Gd2IrO6(010) slab in P212121, Gd termination above O
functional: r2SCAN
outer atoms move out from slab middle (Gd): -0.38 Å

NbRhSi(210) slab in Pnma, Si termination above Nb
functional: r2SCAN
outer atoms move out from slab middle (Si): 0.01 Å

Heusler Ni2TiGa in Fm-3m, (100) surface, ending in half a plane of Ni over TiGa
functional: r2SCAN
outer atoms move out from slab middle (Ni): -0.21 Å

cubic Laves phase LaAl2 in Fd-3m, (100) surface, ending in half a plane of La over 2 Al
functional: r2SCAN
outer atoms move out from slab middle (La): -0.04 Å

Pr2Ni2Cd(201) slab in P4/mbm, Ni termination above Pr
functional: r2SCAN
outer atoms move out from slab middle (Ni): -0.36 Å

RhB in P63/mmc, (10-12) surface, ending in Rh over 2 B
functional: r2SCAN
outer atoms move out from slab middle (Rh): -0.16 Å

CuRuF6(10-1) slab in P-1, a half-occupied layer of F termination above 2 F and CuRu
functional: r2SCAN
outer atoms move out from slab middle (F): 0.09 Å

AlVO3 in P-1, (001) surface, ending in V over 3 O
functional: r²SCAN+U
outer atoms move out from slab middle (V): -0.47 Å

YRuSi in Pnma, (101) surface, ending in Y over YSi
functional: r2SCAN
outer atoms move out from slab middle (Y): -0.05 Å

shandite-type Co3Sn2S2(10-11) slab, a half-occupied layer of CoSn termination above S
functional: r2SCAN
outer atoms move out from slab middle (Sn): -0.09 Å
outer atoms move out from slab middle (Co): -0.20 Å

MgSnF6(10-14) slab in R-3, a half-occupied layer of F termination above a half-occupied layer of F and MgSnF2
functional: r2SCAN
outer atoms move out from slab middle (F): 0.07 Å

NiPt3(0001) slab in P63/mmc, NiPt3 termination above NiPt3
functional: r2SCAN
outer atoms move out from slab middle (Ni): -0.03 Å
outer atoms move out from slab middle (Pt): -0.01 Å